Pd7GeSi6 [P4/mmm]
functional: PBEsol
formation energy: -0.37 eV per atom

AlSBr [P3m1, No. 156]
functional: r²SCAN+D3(BJ)
formation energy: -1.36 eV per atom

ordered FeSn₀.₅Si₀.₅ [P4/mmm, No. 123]
functional: MS-B86bl
formation energy: 0.01 eV per atom

PbAgI₃ [Cmcm, No. 63]
functional: MACE-MPA-0 (machine-learned potential)
formation energy: -0.55 eV per atom